Simulation summary

Q: What does DFT (r2SCAN) give for ZnCu$_2$O$_2$ (#72)?
A: The density is 5.19 g/cm³, the energy above competing phases is 151 meV/atom and the cohesive energy is 3.80 eV/atom.

Q: What does DFT (r2SCAN) give for Sn14Si16Bi5 (P-3) (no spin)?
A: The density is 5.20 g/cm³ and the cohesive energy is 3.67 eV/atom.

Q: What does r²SCAN+U give for Ni3PtO5 (Pm)?
A: The density is 8.53 g/cm³.

Task: estimate the r²SCAN+rVV10 result for Mg$_3$Y$_2$As$_2$P$_2$ (#6).
Answer: density 3.68 g/cm³, energy above competing phases 84 meV/atom and cohesive energy 4.23 eV/atom

Q: What does DFT (r2SCAN) give for Al$_2$FeMn (#225) (ISPIN = 1)?
A: The density is 5.81 g/cm³, the cohesive energy is 3.70 eV/atom and the states at Fermi level is 1.688 per eV per atom.

Q: What does r²SCAN+U give for Mn$_2$NiO$_6$ (#58)?
A: The density is 5.43 g/cm³.

Task: estimate the r²SCAN+U result for In$_2$FeMnO$_6$ (#157).
Answer: density 6.19 g/cm³

Task: estimate the r²SCAN+U result for Cr2Si5O12 (Cmmm).
Answer: density 2.25 g/cm³ and energy above competing phases 60 meV/atom

Q: What does r²SCAN+rVV10 give for GaBeSiP$_3$ (#16)?
A: The density is 3.13 g/cm³, the energy above competing phases is 17 meV/atom and the cohesive energy is 4.19 eV/atom.

Task: estimate the r²SCAN+rVV10 result for MoInAuS$_4$ (#3).
Answer: density 5.76 g/cm³, energy above competing phases 72 meV/atom and cohesive energy 4.18 eV/atom

Q: What does r²SCAN+rVV10 give for PtOF$_2$ (#65)?
A: The density is 6.94 g/cm³, the energy above competing phases is 287 meV/atom, the cohesive energy is 3.56 eV/atom and the states at Fermi level is 0.70 per eV per atom.

Q: What does r²SCAN+rVV10 give for TaIrRuSe$_6$ (#12)?
A: The density is 8.09 g/cm³, the energy above competing phases is 50 meV/atom and the cohesive energy is 4.95 eV/atom.

Task: estimate the DFT (r2SCAN) result for RuV$_2$Si$_6$ (#66).
Answer: density 5.50 g/cm³, energy above competing phases 68 meV/atom and cohesive energy 5.28 eV/atom

Q: What does DFT (r2SCAN) give for Al$_3$Ni$_2$Y$_3$O$_{12}$ (#148)?
A: The density is 4.95 g/cm³, the energy above competing phases is 58 meV/atom and the cohesive energy is 6.28 eV/atom.

Task: estimate the r²SCAN+rVV10 result for Mg$_4$Si$_2$O$_7$(OH)$_2$·H$_2$O (#8).
Answer: density 2.32 g/cm³, energy above competing phases 74 meV/atom and cohesive energy 5.19 eV/atom

Task: estimate the r²SCAN+U result for VAlO$_3$ (#148).
Answer: density 4.48 g/cm³ and energy above competing phases 24 meV/atom

Task: estimate the DFT (r2SCAN) result for V6SbP (Pmna).
Answer: density 7.06 g/cm³, energy above competing phases 38 meV/atom, cohesive energy 4.71 eV/atom and states at Fermi level 0.47 per eV per atom

Task: estimate the DFT (r2SCAN) result for VO$_5$As (#62).
Answer: density 3.77 g/cm³, energy above competing phases -17 meV/atom and cohesive energy 4.97 eV/atom

Q: What does r²SCAN+rVV10 give for VMn$_2$S$_3$ (#166)?
A: The density is 4.30 g/cm³, the energy above competing phases is 16 meV/atom and the cohesive energy is 4.68 eV/atom.

Q: What does DFT (r2SCAN) give for ZrTa2O7 (Cm)?
A: The density is 6.62 g/cm³, the energy above competing phases is 39 meV/atom and the cohesive energy is 7.40 eV/atom.

Q: What does DFT (r2SCAN) give for IrYS$_3$ (#62)?
A: The density is 6.84 g/cm³, the energy above competing phases is 48 meV/atom and the cohesive energy is 5.43 eV/atom.

Task: estimate the DFT (r2SCAN) result for Ni$_4$FeMn$_3$ (#139).
Answer: density 7.77 g/cm³, energy above competing phases 45 meV/atom, cohesive energy 4.32 eV/atom and states at Fermi level 0.63 per eV per atom

Task: estimate the r²SCAN+rVV10 result for SnZrF$_6$ (#12) (ISPIN = 1).
Answer: density 5.06 g/cm³ and cohesive energy 5.32 eV/atom
In experiments on SnZrF6 (phase not stated), the density is 4.21 g/cm³ (298 K).

Task: estimate the r²SCAN+U+rVV10 result for Ti$_2$GeO$_5$ (#74).
Answer: density 4.35 g/cm³, energy above competing phases 45 meV/atom and states at Fermi level 0.02 per eV per atom

Q: What does r²SCAN+rVV10 give for VNi3P3 (Pmn21)?
A: The density is 6.23 g/cm³, the energy above competing phases is 77 meV/atom, the cohesive energy is 4.90 eV/atom and the states at Fermi level is 0.49 per eV per atom.

Task: estimate the DFT (r2SCAN) result for HfFeRh2 (I4/mmm).
Answer: density 12.02 g/cm³, energy above competing phases 108 meV/atom, cohesive energy 6.05 eV/atom and states at Fermi level 0.93 per eV per atom

Q: What does r²SCAN+rVV10 give for Zn$_3$O$_2$Te (#6)?
A: The density is 5.57 g/cm³, the energy above competing phases is 59 meV/atom and the cohesive energy is 3.44 eV/atom.

Task: estimate the r²SCAN+rVV10 result for RhYLa$_2$O$_6$ (#14).
Answer: density 7.11 g/cm³, energy above competing phases 17 meV/atom and cohesive energy 6.69 eV/atom

Q: What does r²SCAN+rVV10 give for BaTiS3 (Pna21)?
A: The density is 4.13 g/cm³, the energy above competing phases is 40 meV/atom and the cohesive energy is 5.21 eV/atom.

Q: What does DFT (r2SCAN) give for Rh$_2$Nb$_2$B$_3$ (#194)?
A: The density is 8.75 g/cm³, the energy above competing phases is 85 meV/atom, the cohesive energy is 6.65 eV/atom and the states at Fermi level is 0.72 per eV per atom.

Task: estimate the r²SCAN+U result for rhombohedral FeLaO$_3$.
Answer: density 6.63 g/cm³
Measurements on FeLaO3 (perovskite, Pnma) find a density of 6.631 g/cm³ (from unit-cell volume).

Task: estimate the DFT (r2SCAN) result for FeSrAsO (#36).
Answer: density 4.74 g/cm³, energy above competing phases 71 meV/atom and cohesive energy 4.52 eV/atom